[DFT-r2SCAN] ordered SnSe₀.₂₅Te₀.₇₅ (P2/c), (010)-oriented surface, d_slab = 8.8 Å (remark: doubtful: it includes the strain energy of another functional's geometry): surface energy γ = 0.21 J m⁻²
[DFT-r2SCAN] ilmenite-type LiNbO₃ (R3̄), sulfur dopant on an oxygen site, on 1 of 24 sublattice sites: lattice parameter a = 5.255 angstrom, c-axis lattice parameter = 14.49 angstrom, average nearest-neighbor distance at the 4-coordinate dopant site = 2.400 angstrom, per-atom volume change ΔV/V0 = 3.876 %
[DFT-PBEsol] Hg₂Se₃Te₂Zn₃ (Cm), indium dopant on a zinc site (site 1 of 3), on 1 of 9 sublattice sites: substitution energy = 0.91 eV
[DFT-PBEsol] In₈Sn₃ (C2/m): formation enthalpy = 0.00 eV per atom
[MACE-MPA-0 (machine-learned potential)] TiMo5N6 (I4/mmm): formation enthalpy = -0.33 eV per atom
[DFT-r2SCAN] PtNi6 (R-3m): total magnetic moment per atom = 0.68 μB per atom
[TM] InLaO₃ (P6₃/mmc), (112̄0)-oriented surface, d_slab = 7.6 Å: electron affinity χ = 2.82 eV
[HSE12s] Fe₂Ge, film, in (101̄0) orientation,, thickness ≈ 11 Å, Co substituted for the outermost Fe (remark: doubtful): work function = 4.49 eV
[DFT-r2SCAN] Cr₅W₄ (I4/mmm), neutral interstitial oxygen, supercell size: 27 atoms: largest displacement magnitude among host-lattice atoms = 0.196 angstrom
[DFT-PBEsol] Na₂S₆Sn₂Zn (Fdd2), antimony dopant on a tin site, on 1 of 8 sublattice sites (remark: doubtful): M_tot per cell = 0.499 Bohr magnetons, highest spin magnetic moment among all atomic sites = 0.130 Bohr magnetons
[rVV10+U] Mg3MnO4 (Cmmm), neutral Mn vacancy, 32-atom cell: M_tot per cell = 5 Bohr magnetons, highest spin magnetic moment among all atomic sites = 4.618 Bohr magnetons
[PET-OMat-S (machine-learned potential)] Mn10FeNiCo8 (I4/mmm): formation enthalpy = -0.04 eV per atom
[PBEsol0] ThP2S6 (P42/m), neutral S vacancy (2-fold site), 36-atom cell: computed max. energy gap near EF = 3.802 eV, computed highest occupied to lowest unoccupied eigenvalue gap = 3.802 eV
[SevenNet-l3i5 (machine-learned potential)] Al₅N₆Sc (P3m1), silicon dopant on an aluminum site (site 1 of 5), on 1 of 20 sublattice sites: substitution energy = 0.56 eV
[DFT-PBEsol] BaPdGe (P213), (001) surface, 6.7 Å film: work function = 3.19 eV
[DFT-HSE06] YScHf2P4 (P2/m), neutral Hf-on-Sc antisite, 32-atom cell: D(E) averaged from about 0.4 eV below to about 0.4 eV above EF = 0.293 states/eV per atom
[HSE03] Ag₂InY₃ (P4/mmm), (110)-oriented surface, d_slab = 5.1 Å: computed bandgap energy = 0.00 eV
[MS-PBEl] HfTiFeIr (F-43m), (110) surface, 8.8 Å film (remark: doubtful): total magnetic moment per atom = 0.13 μB per atom
[WC] AgCo₃ (P6̄m2), (112̄0)-oriented surface, d_slab = 3.9 Å: total magnetic moment per atom = 1.39 μB per atom
[optPBE-vdW] CoGe₂IrTa₂ (Cmm2) (remark: doubtful: it includes the strain energy of another functional's geometry): formation enthalpy = -0.19 eV per atom
[AM05] MnAl (I41/amd), (101) surface, 9.9 Å film: D(E) averaged from about 0.2 eV below to about 0.2 eV above EF = 0.778 states/eV per atom, spin polarisation near the Fermi level = -20.55 %, highest spin magnetic moment among all atomic sites = 3.637 Bohr magnetons
[PET-MAD-S 1.6 (machine-learned potential)] CuInPd₄ (C2/m) (remark: without LO-TO splitting): highest Γ-point phonon frequency = 205 1/cm
[DFT-PBEsol] Cu₄FeS₃Se (Cm): cell volume per atom = 16.8 Å^3/atom
[DFT-r2SCAN] GaNi₂Pt (I4̄m2), neutral antisite platinum on the nickel sublattice (site 2 of 2), supercell size: 32 atoms: D(E) averaged from about 0.4 eV below to about 0.4 eV above EF = 1.107 states/eV per atom